{"formula": "H/Si(111) (H-capped everywhere but the reacting site)", "case": "band of the Si-Si stretch of SiH3 bonded to Si (mixed with the motion of the slab's own bonds; one mode per cell) at the reacting site after the step SiH4(g) → SiH3* + H* (at two neighbouring top atoms (bare Si and bare Si)), computational cell 1.2 nm² in area", "xc": "r2SCAN+rVV10", "remark": "the product may have lower forms", "bond length averaged over the stretching bonds [Å]": 2.340, "longitudinal Cartesian force constant between the bonded atoms [eV/Å²]": 8.9, "participation of the named motion in the band [%]": 75}